Calculated properties

1. Al2TeSe4 [I4/m], (101) surface, ending in Se over Al, Se and Te: r²SCAN+rVV10 surface energy 0.5 J/m²
2. BiAlS3 [P2_1/c, no. 14], (001) surface plane, top layer S, then Al: r²SCAN+rVV10 surface energy 0.4 J/m²
3. LaFeSi2 [Cmcm, no. 63], (150) surface plane, top layer Fe, then Si: r2SCAN surface energy 1.1 J/m²
4. RuIr2 [P-3m1, no. 164], (10-10) surface plane, top layer half a layer of Ru, then Ir: r2SCAN surface energy 3.1 J/m²
5. CdIn4As4S [R3m, no. 160], (11-20) surface plane, top layer CdIn4As4S, then CdIn4As4S: r²SCAN+rVV10 surface energy 0.7 J/m²
6. PdGe2 [Fm-3m, no. 225], (100) surface plane, top layer half a layer of Pd, then 2 Ge: r2SCAN surface energy 0.7 J/m²
7. Ba2GaSnAs [P2_1/m, no. 11], (001) surface plane, top layer Ba, then Sn: r²SCAN+rVV10 surface energy 0.6 J/m²
8. V2S3 [P-1, no. 2], (11-1) surface plane, top layer 3 S, then 4 V: r2SCAN surface energy 0.6 J/m²
9. Co4Ni [I4/m, no. 87], (101) surface plane, top layer Co, then Co and Ni: r2SCAN surface energy 2.7 J/m²
10. ordered Ga1.75Al0.25O3 [P-1, no. 2], (010) surface plane, top layer O, then Ga, O and Ga: r2SCAN surface energy 1.6 J/m²
11. ThCr2Si2-type PuCo2Si2, (103) surface plane, top layer Co, then Si: r2SCAN surface energy 1.7 J/m²
12. LiGdCl4 [I4_1/a, no. 88], (112) surface plane, top layer Cl, then 2 Cl: r2SCAN surface energy 0.2 J/m²
13. Ba3Bi2O7 [I4/mmm, no. 139], (001) surface plane, top layer O, then Ba: r2SCAN surface energy 0.7 J/m²
14. alpha-Al, (110) surface plane, top layer Al, then Al: r2SCAN surface energy 1.1 J/m²; vs measured: Al (Fm-3m): mean surface energy 1.14 J/m² (in ultra high vacuum or helium)
15. BaMn4O8 [I4/m], (121) surface, ending in 3 O over Mn: r2SCAN surface energy 0.7 J/m²
16. Ag2HgGeSe2S2 [Fmm2, no. 42], (010) surface plane, top layer half a layer of Ag, then Se: r²SCAN+rVV10 surface energy 0.5 J/m²
17. Pr3AlN [Pm-3m, no. 221], (111) surface plane, top layer half a layer of N, then Pr3Al: r²SCAN+rVV10 surface energy 1.4 J/m²
18. CaSi2B2O8 [Pnma, no. 62], (001) surface plane, top layer Si2O2, then O: r2SCAN surface energy 1.0 J/m²
19. Sn2H3CPO3Cl2 [P-1, no. 2], (01-1) surface plane, top layer H (out of SnH), then HC (out of HCOCl), Sn, H, O, half a layer of P2O2, OCl (out of HCOCl), Cl, Sn (out of SnH) and SnH: r²SCAN+rVV10 surface energy 0.2 J/m²
20. La4AsS3 [I4/mmm, no. 139], (100) surface plane, top layer La4AsS3, then La4AsS3: r²SCAN+rVV10 surface energy 0.8 J/m²
21. BaNiPdO4 [Imma, no. 74], (101) surface plane, top layer half a layer of Ni, then Ba: r²SCAN+U surface energy 0.8 J/m²
22. Nd2BiN [P4/nmm, no. 129], (110) surface plane, top layer half a layer of Nd, then NdBiN: r²SCAN+rVV10 surface energy 0.9 J/m²
23. ordered W0.75Mo0.25 [P4/mmm, no. 123], (001) surface plane, top layer half a layer of WMo, then 2 W: r2SCAN surface energy 4.1 J/m²
24. NpAl2 [Fd-3m, no. 227], (110) surface plane, top layer half a layer of Al, then NpAl: r2SCAN surface energy 1.4 J/m²
25. Ce5Tl3 [I4/mcm, no. 140], (110) surface plane, top layer half a layer of Ce2Tl2, then 2 Ce: r2SCAN surface energy 1.1 J/m²
26. NaNd2OsO6 [P21/c], (11-3) surface, ending in O over 2 O: r2SCAN surface energy 1.2 J/m²
27. CrBr2 [C2/m], (001) surface, ending in Br over Cr: r²SCAN+U+rVV10 surface energy 0.1 J/m²
28. orthorhombic Ni2Ge, (001) surface plane, top layer Ni, then Ge: r2SCAN surface energy 1.8 J/m²
29. BaRu2P2 [I4/mmm], (101) surface, ending in P over Ru: r2SCAN surface energy 1.5 J/m²
30. AgAl3As2Se2 [P-4m2], (001) surface, ending in half a plane of Ag over Se: r2SCAN surface energy 0.3 J/m²
31. LaMg2Ni9 [R-3m, no. 166], (01-12) surface plane, top layer 3 Ni, then Mg: r2SCAN surface energy 1.9 J/m²
32. YNi2 [Fd-3m, no. 227], (111) surface plane, top layer half a layer of Ni, then Y: r2SCAN surface energy 1.7 J/m²